First-principles data

copper gallium diselenide in P3m1 by OFR2 → DOS near EF (about ±0.2 eV) 0.162 states/eV per atom, avg. Fermi velocity vF 2.516 10⁵ m/s
gallium(III) telluride in Cm by evGW0@r2SCAN → theoretical band-gap energy 1.12 eV; vs lab value: Ga2Te3 (F-43m): band gap = 1.3 eV
Sn2AuCu2Ag in I4mm, +5.4% shear strain between [110] and [001] by HISS+SOC → DOS near EF (about ±0.2 eV) 0.260 states/eV per atom
Y2CdO4 in Cmcm by r2SCAN+D3(BJ) (remark: doubtful) → hole effective mass (harmonic mean over directions) 1.598 m₀
ordered MgSe0.4S0.2Te0.4 in Cm by r2SCAN meta-GGA → electron effective mass 0.23 m₀
Bi6Ca4O13 in Amm2, at 10 GPa by r2SCAN meta-GGA → V/N 14.6 A^3/atom
Au8FeMnSc2 in I4/mmm by HSE06 hybrid DFT → net magnetic moment μ 0.67 μB/atom
GaInZrY in P4mm, on the lattice of ScZrInGa by OFR2 → DOS near EF (about ±0.2 eV) 0.818 states/eV per atom
ordered Sc0.5In0.25Al0.25N in C2/m by r2SCAN meta-GGA → softest optical mode frequency at q = 0 (negative if unstable) 154.1 cm⁻¹, isotropic average of the lattice thermal conductivity tensor at 300 K 7.818 W/m·K, mean phonon thermal conductivity κph at 300 K, excluding phonon-isotope scattering 7.822 W/m·K
PdNb5 in Cmmm by r2SCAN meta-GGA (remark: without LO-TO splitting) → highest Γ-point phonon frequency 237 cm⁻¹
Zn5HgO6 in C2/m by HSE06 hybrid DFT → V/N 10.6 A^3/atom
SnAlAgS4 in I-4 by HSE06 hybrid DFT → lattice constant a 5.822 Å, lattice constant c 10.11 Å, calculated density 3.699 g cm⁻³, mean NN distance 2.326 Å